DFT results

We ran r2SCAN with HSE06 band edges on interstitial H in Sr3ZnPdO6 (R-3c) and found that its full width at half maximum of the emission band at 300 K for hole capture at charge 0 is 0.65 eV.
When BaMnSbF (P4/nmm) is calculated with r2SCAN+rVV10, the formation energy per atom is -2.10 eV/atom.
When La on Sr's site in Ruddlesden-Popper Sr2HfO4 (I4/mmm) is calculated with r2SCAN with HSE06 band edges (remark: further charges may be stable; The perfect crystal gains by a distortion that a defect or a carrier set off in another calculation, so it is probably unstable at 0 K, and these numbers are for the undistorted form), the no. of unpaired electrons for defect charge +1 is 0.00 and the no. of unpaired electrons for defect charge 0 is 1.
When a defect pair of a substitutional Zr impurity at the Al site and a substitutional Ti impurity at the Al site in AlN is calculated with DFT-HSE06, the pair binding energy for Fermi level at the valence band maximum (positive = bound) is -0.51 eV, the pair binding energy for Fermi level in the middle of the gap (positive = bound) is -0.51 eV, the pair binding energy for Fermi level at the conduction band minimum (positive = bound) is 0.71 eV and the pair binding energy for neutral defects (positive = bound) is 0.75 eV.
When a defect pair of a substitutional Sn impurity at the In site and a substitutional Hf impurity at the In site in InGaZnO4 (P2/m) (ordered alloy) is calculated with DFT-r2SCAN, the pair binding energy for (Hf_In-Sn_In)•• formed from Hf_In• + Sn_In• (positive = bound) is -0.28 eV.
When Sr4PtO6 (R-3c) is calculated with DFT-r2SCAN, the calculated direct gap E_g^dir is 2.66 eV and the calculated energy gap including spin-orbit interaction is 2.62 eV.
We ran r2SCAN with HSE06 band edges on a substitutional Sn impurity at the Bi site in BGO (Bi4Ge3O12) (in the growth limit that most favours this defect) and found that its E_form at the VBM (q = +1) is -0.59 eV, its E_form at the VBM (q = 0) is 1.58 eV and its E_form at the VBM (q = -1) is 3.95 eV.
When a vacancy on the S sublattice in Mg6Se5S (C2/m) is calculated with DD-RSH-CAM (remark: further charges may be stable), the (2+/+) charge transition level above the VBM is 2.40 eV, the (2+/+) charge transition level below the CBM is 0.84 eV, the (+/0) charge transition level above the VBM is 2.52 eV and the (+/0) charge transition level below the CBM is 0.71 eV.
When the YPd5Al2(101) surface (I4/mmm) (outermost layer Pd, subsurface Al, Pd and Y) is calculated with DFT-r2SCAN, the workfunction is 4.32 eV.
When a substitutional Mg impurity at the La site in La2Zr2O7 (C2/m) (in the growth limit that most favours this defect) is calculated with r2SCAN with HSE06 band edges, the E_form at the VBM (q = +2) is 1.56 eV, the E_form at the VBM (q = 0) is 2.90 eV and the E_form at the VBM (q = -1) is 4.16 eV.
We ran DFT-r2SCAN on the LiHSeO3(102) surface (P2_12_12_1) (outermost layer LiHO2, subsurface O) and found that its calculated band gap at the surface is 4.87 eV.
When a substitutional Hf impurity at the Dy site in hexagonal Dy2O3 (in the growth limit that most favours this defect) is calculated with r2SCAN with HSE06 band edges, the E_form at the VBM (q = +1) is -3.67 eV and the E_form at the VBM (q = -1) is 6.80 eV.